Simulation summary

rev-vdW-DF2 gives CH3C(CH2)CH3 ligand detachment from Rh(CH3C(CH2)CH3)F5* to give RhF5* and CH3C(CH2)CH3* on the Al/Rh termination of RhAl(110) (remark: this method puts whole depositions too far uphill) a reaction energy with each species adsorbed separately of -0.90 eV.
ωB97M-V/SMD//B3LYP-D4 predicts that the second transition state in the aqueous cleavage of the Si-N bond of Si(NHSiH3)F2-NHSiH3 (a cluster model of silicon nitride) by HF with H3O⁺ (3 further explicit waters, etchant at 1 mol/L, its parts already together, associative path; at this point: H transfer) has a Wiberg bond index (WBI) for the Si-N bond to the departing group of 0.63, an IAO atomic charge at the Si centre of 1.91 e and a net atomic charge of the leaving N from IAO population analysis of -1.09 e.
rev-vdW-DF2 gives the reaction Rh(EtCp)* → Rh* + (EtCp)* on Rh(211) (remark: this method missed its lab check; an earlier saddle may be higher) a transition-state energy relative to the adsorbed reactant of 0.59 eV.
HSE06-D3(BJ)//r2SCAN+rVV10 predicts that the reaction H* + H* → H2(g) (recombinative desorption) at the two atoms of one dimer (Si-H and Si-H) on otherwise pristine Si(001)-2×1 surface except for one Ge atom located just underneath the site (surface supercell of 2.36 nm²) (remark: r2SCAN+rVV10 missed its lab check on barriers) has an Ea of 2.44 eV and a reverse activation energy from the adsorbed products of 0.51 eV.
r2SCAN+rVV10//rev-vdW-DF2 gives the dissociation of adsorbed Cp into adsorbed cyclo[CCHCHCHCH] and an adsorbed H atom on W(110) (remark: the same calculation in rev-vdW-DF2 missed its lab check) a transition-state energy relative to the adsorbed reactant of 0.95 eV.
r2SCAN+rVV10//rev-vdW-DF2 gives cyclo[C(CH2CH3)CH2CH2CH2CH]* → cyclo[C(CH2CH3)CH2CH2CHCH]* + H* on Ni/Si-terminated NiSi(111) (remark: not checked against measurements) a reaction energy with each species adsorbed separately of -0.83 eV.
RPBE//r2SCAN+rVV10 gives the reaction Ni(PMe3)* + PMe3(g) → Ni(PMe3)2* at the added Ni atom (originally bonded to 4 Cl) on NiCl2(10-14) with one added NiCl2 unit (1.44 nm² cell) (remark: not checked against measurements; another spin state is close in energy) a ligand uptake energy (negative = exothermic) of -0.49 eV.
PBE0-D3(BJ) gives the gas-phase reaction InMe2(NHEt) → InMe2 + NHEt (remark: not checked against measurements) a DH_298 (bond dissociation enthalpy) of 275.4 kJ/mol and a ΔrS(298 K, 1 bar) of 174 J/(mol K).
optB88-vdW//rev-vdW-DF2 predicts that the surface reaction cyclo[CCCHCHCH]* → CHCHCCCH* over the Co/Si-terminated (100) plane of CoSi (remark: not checked against measurements) has a reaction energy with each species adsorbed separately of 0.10 eV.
LDA predicts that polar orthorhombic (Pca21) ZrO2 with Sr on 3.12% of the cation sites and compensating vacancies on 1.56% of the O sites ((001) film at -1% biaxial strain, one quasi-random Zr31SrO63 cell, lowest unconstrained path found for polarization reversal in 32 formula units) (remark: not checked against measurements) has a ferroelectric switching barrier of 29.9 meV per formula unit.
scalar-relativistic Hartree-Fock gives the fluorine–bromine neutral-atom pair in isolation (CM-frame energies, classical scattering off the repulsive wall of the lowest electronic state found) (remark: not checked against measurements) a transport cross section at 100 eV of 2.63 Å², a transport cross section at 300 eV of 1.62 Å², a transport cross section at 1000 eV of 0.777 Å² and a transport cross section at 3000 eV of 0.348 Å².
r2SCAN-D4//ωB97X-D3(BJ) predicts that the gas-phase electron-impact dissociative ionization W(CO)2(NO) + e⁻ → NO⁺ + W(CO)2 + 2e⁻ (remark: not checked against measurements) has a thermodynamic threshold energy at 0 K of 13.25 eV.